First-principles data

HSE06 gives SrLaRu2Pb2 [P4mm] (on the lattice of SrLaRu2Ge2) a calculated E_gap of 0.0 eV. PBEsol predicts that V2W2Mo3 [C2/m] has a calculated E_gap of 0.0 eV.